Simulation summary

4H-zinc sulfide / Stillinger-Weber (force field) / lowest optical phonon at the zone centre (negative if imaginary) 56.65 cm⁻¹
CdCo2O3 in P3m1 / PBE (remark: not the ground state) / formation energy -0.73 eV/atom
Ta5Al2C3 in R-3m, fixed Hf5Al2C3 cell / LAK / density of states within about 0.2 eV of the Fermi level 0.321 states/eV per atom
FeCoPtNi in Pmmm, biaxially strained by +1.2% in the (010) plane / EAM (force field) / energy relative to the unstrained cell 1.093 meV/atom / mean in-plane stress, positive in tension 1.173 GPa
Ba4PbSn5O15 in P4/mmm, biaxially strained by -2% in the (001) plane / PBE / calculated smallest direct gap 1.330 eV
Ga3Al2As5 in R3m / PBE / calculated band gap 0.61 eV; vs measured: Al0.40Ga0.60As (alloy, F-43m): band gap 1.92 eV (film, 296 K, band-edge photoluminescence peak energy, composition by AES)
In2AsSb in P-4m2 / PBEsol / bulk modulus 48 GPa
ordered LiAl0.25Ga0.75O2 in P1, biaxially strained by +1.2% in the (001) plane / r2SCAN / longest distance from Al to its first shell of neighbours 1.778 Å / strain normal to the (001) plane -0.940 %
Pb2CuCdO4 in P4/mmm, at 1.5 GPa / LDA / volume 15.4 Å³/atom
TiRuO4 in P2_1/c / PBE / density of states within about 0.4 eV of the Fermi level 0.637 states/eV per atom / spin polarisation near the Fermi level -16.74 % / largest spin moment on one atom 0.413 μB
ordered In0.4Sc0.6N in R-3m / PBEsol / formation energy -1.18 eV/atom
Ba2TiNbO6 in Fm-3m / PBE / formation energy -2.97 eV/atom